First-principles data

compound, space group, case, functional, result
tantalum nickel boride (TaNi2B2), "I4/mmm, No. 139", "(110) face, no spin", DFT-PBEsol, surface energy 3.20 J m-2
MgTe3, P42/mmc, -, DFT-r2SCAN, D_calc 4.51 g/cc; energy above the convex hull of competing phases 137 meV atom⁻¹; atomization energy per atom 2.53 eV atom⁻¹; total density of states (TDOS) at E_F 0.04 per eV per atom